| crystal | symmetry | system | theory | remark | VBM depth below vacuum [eV] |
|---|---|---|---|---|---|
| CsKCd2Sb2(11-20) slab | P-3m1 | slab thickness = 4.8 Å | GGA-PBEsol | - | 3.05 |
| Al2V2O7 | C2/c | (001) surface, 14.5 Å film | r2SCAN+D3(BJ)-ATM | - | 4.98 |
| CsI2Br(001) slab | Pnma | slab thickness = 14.5 Å | HSE06 | - | 6.73 |
| Na3H2I | - | (100)-oriented slab, slab thickness of about 9 Å, surface indexed in the ordered cell | MS1 | - | 5.02 |
| CdClI | P21/m | 2D form, 2L | rVV10 | - | 6.46 |
| Mn2SnF6(11-20) slab | P-31m | slab thickness = 8.3 Å | HSE06 | - | 6.55 |
| AgInS2 | Pna21 | (100) surface, 10.5 Å film | HSE06 | - | 6.33 |
| HfPtS3Se | Pm | 2D form, 2L | HSE03 | doubtful | 6.51 |
| YFeF6 | C2/m | 2D form, 1 ML | HISS | - | 11.30 |
| Cs2In2As2S | - | (110)-oriented slab, roughly 12 angstroms thick, using the ordered phase's crystallographic axes, outermost cesium atoms replaced by thallium | HSE12 | - | 5.27 |
| Rb2CuAuCl2Br4(100) slab | I4/mmm | slab thickness = 14.8 Å | GGA-PBEsol | - | 5.99 |
| InGa4As5(010) slab | Cm | slab thickness = 6.1 Å | GGA-PBEsol | - | 4.99 |
| Mg2AgGaS4 | I-42m | (100) surface, 14.2 Å film | LAK | - | 6.60 |
| Al2Si2O7(010) slab | P21/c | slab thickness = 14.0 Å | GGA-PBEsol | - | 7.86 |
| Ca2MgO3 | Immm | (001) surface, 9.8 Å film | r2SCAN+D3(BJ) | - | 3.42 |
| Mo3S2Se4 | - | neutral Mo vacancy (next to 1 S and 5 Se) in a sheet, 27-atom cell | HISS | doubtful | 5.67 |
| Sr2ZnPAs | Cmc21 | (110) surface, 4.1 Å film | HISS | - | 3.63 |
| CsPdBr3(010) slab | C2/m | slab thickness = 10.7 Å | HSE06 | - | 7.16 |
| IrGeSe | P21 | (100) surface, 11.2 Å film | HSE12s | - | 5.13 |
| LaVO3 | - | (100) film, about 8 Å thick, with S for the outermost O | r²SCAN | - | 5.62 |
| Cs4RhO4(100) slab | I4/m | slab thickness = 8.6 Å | r²SCAN | not the ground state | 2.02 |
| RbAgI2(100) slab | I-4m2 | slab thickness = 4.5 Å | HSE06 | - | 5.98 |
| SrRuFeO6(11-20) slab | P312 | slab thickness = 10.1 Å | r²SCAN | - | 5.98 |
| BeHgZnS3(100) slab | Imm2 | slab thickness = 7.4 Å | LDA | - | 5.70 |
| RbMgIrCl6(11-20) slab | P312 | slab thickness = 9.4 Å | TASK | - | 6.47 |
| BiSeBr | P3m1 | 2D form, 4L | sX-LDA | doubtful | 5.88 |
| SnSiGe2(110) slab | Imm2 | 3.9 Å slab, dangling bonds saturated with H | LDA | - | 5.78 |
| PbSnO3(11-20) slab | R-3c | slab thickness = 5.8 Å | r²SCAN | - | 5.10 |
| Al2PAs(100) slab | Pca21 | slab thickness = 3.4 Å | mTASK | - | 6.01 |
| V2MoO6(101) slab | P42/mnm | slab thickness = 8.1 Å | r²SCAN | - | 5.58 |
| CsCaSbBr6 | P312 | (11-20) surface, 14.7 Å film | GGA-PBEsol | - | 6.48 |
| SrMgBiI | R-3m | 2D form, 2L | rVV10 | - | 5.00 |